Calculated properties

| Crystal | System | Theory | Remark | In 1s BE shift (initial state only) vs. mean In BE of the defect-free film [eV] | Initial-state contribution to the In 1s binding energy shift, referenced to the same atom with no defect present [eV] |
|---|---|---|---|---|---|
| a-InGaZnO$_4$ cooled at a rate of 270 × 10¹² K/s | In atom (bonded to 6 O; 3.80 Å from the defect) at an O vacancy (charge +2; the missing O was bonded to 1 In, 2 Ga and 1 Zn; nearest metals Ga at 2.1 Å, In at 2.2 Å, Ga at 2.3 Å, Zn at 2.4 Å and Ga at 3.6 Å) | DFT (r2SCAN) | not checked against measurements; a learned potential made the glass; without the cell's charged background, about 0.2 eV higher per unit of positive charge; with the core hole its sign may differ | 0.38 | 0.37 |